{"compound": "aqueous cleavage of the Si-O bond of Si(OH)3-OB(OH)3⁻ (a cluster model of borosilicate glass) by HF with H3O⁺", "system": "reactants plus 3 explicit H2O, preformed etchant complex conc. 1 M, associative mechanism", "method": "PBE0-D3(BJ)/SMD//B3LYP-D4", "remark": "this method missed its lab check", "Gibbs energy barrier at 25 °C (largest rise from the reactants or any minimum reached first) [kJ/mol]": 53.8, "log10 of the Eyring rate per bond in s⁻¹ (25 °C, 1 mol/L of preassociated etchant)": 3.4}
{"compound": "clean Si₀.₅Ge₀.₅(100)-p(2×2) with buckled dimers", "system": "methylsilane adsorbed, slab cell with a surface area of 1.22 nm²", "method": "r2SCAN+rVV10", "remark": "not checked against measurements; one random arrangement of the alloy", "molecular adsorption energy (negative if bound) [eV]": -0.61}
{"compound": "low-density amorphous InGaZnO₄ (4.75 g/cm³)", "system": "Zn atom (bonded to 4 O; 2.59 Å from the defect) at interstitial H (charge +1; as a hydroxyl; nearest metals Ga at 2.4 Å, Zn at 2.6 Å, Ga at 3.2 Å, In at 3.2 Å and Ga at 3.4 Å)", "method": "HSE06 on r2SCAN geometries", "remark": "such values missed their lab check; a learned potential made the glass; includes a lasting rearrangement of the glass", "quadrupole coupling C_Q of ⁶⁷Zn [MHz]": 16.2}
{"compound": "the gas-phase ion-pair formation e⁻ + dmae → CH2NMe2⁻ + HCHO⁺ + e⁻", "system": "parent molecule: 2-dimethylaminoethoxyl radical", "method": "CCSD(T)//ωB97X-D3(BJ)", "remark": "not checked against measurements", "thermochemical threshold energy at 0 K [eV]": 11.19}
{"compound": "TiAlN2", "space_group": "I41/amd", "system": "interstitial F, F takes a site of N and pushes that atom out, under 1 bar of F2, if no compound forms", "method": "r2SCAN+rVV10 on rescaled r2SCAN geometries", "remark": "not checked against measurements", "log10 of the solubility in F atoms per host atom (100 °C)": -29.8, "log10 of the solubility in F atoms per host atom (400 °C)": -18.5, "log10 of the solubility in F atoms per host atom (800 °C)": -13.1}
{"compound": "amorphous SiO₂ surface bearing 4.1 OH groups per nm²", "system": "HfCl4 adsorbed on a full inhibitor layer of 2,2,6,6-tetramethyl-3,5-heptanedione (enol) (bound by Hthd + OH* → C11H19O2* + H2O; 1.4 per nm²), less one molecule per cell,, slab cell with a surface area of 1.45 nm²", "method": "r2SCAN+rVV10", "remark": "not checked against measurements; one patch of a glass that a learned potential made; the slab has a lower form", "molecular adsorption energy (negative if bound) [eV]": -1.45}
{"compound": "iPrOH adsorbed on β-Si3N4(0001) with 6.0 NH2 and 6.0 NH per nm²", "system": "associative (non-dissociative) adsorption at 0.67 nm⁻²", "method": "r2SCAN+rVV10", "remark": "not checked against measurements", "adsorption energy (negative if bound) [eV]": -0.59}
{"compound": "SiHOC(CF₃)(CHC(CF₃)(O)) adsorbate on Cu(111)", "method": "r2SCAN+rVV10//rev-vdW-DF2", "remark": "the same calculation in rev-vdW-DF2 missed its lab check", "formation energy (against H2O(g), CH4(g), SiH4(g), HF(g) and H2(g)) [eV]": 9.01}
{"compound": "quartz-type GeO₂", "system": "Cr interstitial (Crᵢ)", "method": "r²SCAN", "remark": "this charge state isn't settled", "distance from the Cr atom to its nearest neighbour, O (charge +5) [Å]": 1.67, "distance from the Cr atom to its nearest neighbour, O (charge +3) [Å]": 2.00, "distance from the Cr atom to its nearest neighbour, O (charge +2) [Å]": 2.02, "distance from the Cr atom to its nearest neighbour, O (charge 0) [Å]": 1.85}
{"compound": "gas-phase reaction CHBr3 → CHBr2 + Br", "method": "r2SCAN-D4//PBE0-D3(BJ)", "bond dissociation enthalpy at 298 K [kJ/mol]": 233.3}
{"compound": "4H-SiC", "system": "Au incorporated on the C sublattice (Au_C), 4H phase, 1×10²⁰ cm⁻³ defects on C h sites, charge state +3, without free-carrier scattering", "method": "HSE06 (partly with r2SCAN force constants) + T-matrix and Boltzmann transport", "remark": "the same calculation in r2SCAN missed its lab check on dopants that give free carriers; the defect's scattering is probably a little low; from a small supercell, whose images affect the defect strongly", "mean phonon-defect scattering rate from the force-constant change alone (2 THz) [ns⁻¹]": 0.43, "mean phonon-defect scattering rate from the force-constant change alone (3 THz) [ns⁻¹]": 3.0, "mean phonon-defect scattering rate from the force-constant change alone (4 THz) [ns⁻¹]": 30, "mean phonon-defect scattering rate from the force-constant change alone (6 THz) [ns⁻¹]": 72, "mean phonon-defect scattering rate from the force-constant change alone (8 THz) [ns⁻¹]": 110, "mean phonon-defect scattering rate from the force-constant change alone (12 THz) [ns⁻¹]": 110}
{"compound": "second transition state in the aqueous cleavage of the Si-O bond of Si(OH)3-OGa(OH)2(H2O) (a cluster model of a silicate of Ga) by HF2⁻", "system": "3 further explicit waters, etchant at 1 mol/L, associative path; at this point: 2 H transfers", "method": "ωB97M-V/SMD//B3LYP-D4", "Si-O Wiberg bond order (bond to the leaving group)": 0.55, "intrinsic atomic orbital charge on the central Si [e]": 1.90, "intrinsic atomic orbital charge on the leaving O [e]": -0.96}
{"compound": "regular In–O bond near the a-Al₂O₃/bixbyite In₂O₃(001) interface", "system": "0.3 Å into the amorphous Al2O3 from interface 1, total charge 0, reaction: In-O + H2 → In-H + H-O", "method": "HSE06", "remark": "one path at one site in one model; the bonds that change differ from those named; not checked against measurements", "forward barrier [eV]": 0.22}
{"compound": "zinc-blende InSb", "space_group": "F4̄3m", "system": "Cu interstitial (Cuᵢ)", "method": "HSE06", "distance from the Cu atom to its nearest neighbour, Sb (charge +1) [Å]": 2.68}
{"compound": "cubic Ge", "space_group": "Fd3̄m", "system": "under [211] uniaxial tensile stress", "method": "r²SCAN", "strain energy (at 1% tensile strain) [meV/atom]": 1.0, "strain energy (at 2.5% tensile strain) [meV/atom]": 6.0, "strain energy (at 5% tensile strain) [meV/atom]": 22.8, "strain energy (at 7.5% tensile strain) [meV/atom]": 49.0, "strain energy (at 10% tensile strain) [meV/atom]": 83.0, "strain energy (at 12.5% tensile strain) [meV/atom]": 122.9}
{"compound": "bare (110) face of RuAl", "system": "Cl atom (bonded to Si, and to Ru of the surface; one of 2 alike) of intact adsorbed SiMe2Cl2, 1.00 nm⁻² coverage", "method": "RPBE ΔSCF on r2SCAN+rVV10 geometries", "remark": "its lab check passed, but had no case like this; at best metastable, as a reacted form is lower", "core-level Cl 2p3/2 binding energy (from the Fermi level, calibrated to one measured line) [eV]": 200.40}
{"compound": "w-AlN", "system": "Pd interstitial (Pdᵢ)", "method": "HSE06", "remark": "a lower state may be missing; this method missed its lab check on levels", "zero phonon line (electron capture at charge +1) [eV]": 3.81, "relaxation energy (electron capture at charge +1) [eV]": 0.92, "mean phonon energy (electron capture at charge +1) [meV]": 74, "lower bound on the Huang Rhys factor (electron capture at charge +1)": 12.5, "classical barrier to nonradiative capture (electron capture at charge +1) [eV]": 2.25, "emission peak if radiative (electron capture at charge +1) [eV]": 2.88}
{"compound": "ScCl* on Al/Sc-terminated Al₃Sc(111) precovered with 13.8 Al*/nm²", "system": "lateral cell area: 1.16 nm²", "method": "optB88-vdW//rev-vdW-DF2", "remark": "the same calculation in rev-vdW-DF2 missed its lab check on clean surfaces", "formation energy (against Sc(s), HCl(g) and H2(g)) [eV]": -1.98, "change in adsorption energy from the clean surface (positive if weaker) [eV]": 0.40}
{"compound": "the reaction TiCpCl2* + AlH3Cl* → TiHCpCl2* + AlH2Cl* on Al-terminated Al3Ti(110)", "method": "rev-vdW-DF2", "remark": "this method puts whole depositions too far uphill", "reaction energy (each species adsorbed separately) [eV]": -0.21}
{"compound": "H-terminated Si(100)-(2×1), one H per surface dimer atom", "system": "reaction Si-H* + Ru(cymene)(chd) → Si-Ru(chd)(cymene·H)* (Ru(cymene)(chd) = (1,3-cyclohexadiene)(p-cymene)ruthenium), surface cell area 1.18 nm², p = 10 Pa", "method": "transition-state theory on optB88-vdW//r2SCAN+rVV10", "remark": "r2SCAN+rVV10 missed its lab check on sticking probabilities; a higher saddle may lie on the way; a lower path may exist; crowded by its periodic images; the product can fall back, so it assumes a further step that takes 1 s; the product is barely a minimum; with estimated vibrations", "log10 of the net rate per site in s⁻¹, ignoring competing reactions (150 °C)": -15.7, "log10 of the net rate per site in s⁻¹, ignoring competing reactions (250 °C)": -15.4, "log10 of the net rate per site in s⁻¹, ignoring competing reactions (350 °C)": -15.3, "log10 of the net rate per site in s⁻¹, ignoring competing reactions (450 °C)": -15.1}
{"compound": "fcc Rh asymmetric Σ75 grain boundary (3 4̄ 0)/(2 1̄1 10) (52.2°) with interstitial O", "system": "site ranked 20 of 164 by stability with a machine-learned interatomic potential (1 = most stable), 0.92 solute atoms/nm²", "method": "r²SCAN", "remark": "not checked against measurements; the solute changed the boundary's structure", "segregation energy from its most stable site in bulk Rh (negative if bound) [eV]": -1.26}
{"compound": "bond scission of adsorbed SiH₂N(CH₃)₂ that gives N(CH₃)₂* and SiH₂* on Si-terminated MoSi₂(112) with the tetragonal crystal structure", "method": "r2SCAN+rVV10//rev-vdW-DF2", "remark": "the same calculation in rev-vdW-DF2 missed its lab check", "activation barrier from the adsorbed reactant [eV]": 0.51}
{"compound": "zinc blende Al0.75Sc0.25N with Zn on 6.25% of the cation sites and compensating vacancies on 2.08% of the N sites", "system": "stress-free, one quasi-random Al33Sc12Zn3N47 cell", "method": "r2SCAN+rVV10", "effective coordination number of Al": 4.0, "mean bond length of Al [Å]": 1.906, "effective coordination number of Sc": 3.8, "mean bond length of Sc [Å]": 2.057, "effective coordination number of Zn": 3.3, "mean bond length of Zn [Å]": 1.974}
{"compound": "a-InGaZnO (In:Ga:Zn = 1:1:4)", "system": "O atom (bonded to 1 In and 3 Zn at 1.88 to 2.13 Å), defect-free quenched configuration #4", "method": "HSE06 on r2SCAN geometries", "remark": "such values missed their lab check; a learned potential made the glass", "quadrupole coupling C_Q of ¹⁷O [MHz]": -1.97}